Calculated properties

Task: estimate the HSE result for near-interfacial V_O defect with one H atom added, a-Al$_2$O$_3$ on a-SiO$_2$ (a-Al$_2$O$_3$ side of interface 1, d = 0.6 Å) (remark: one site in one model; the passivant doesn't stay bonded at the defect; includes a wider rearrangement of the stack; an unsure charge correction; its depth differs with its charge; this method missed its lab check).
Answer: (+3/+1) charge transition level above the VBM of amorphous Al$_2$O$_3$ 1.55 eV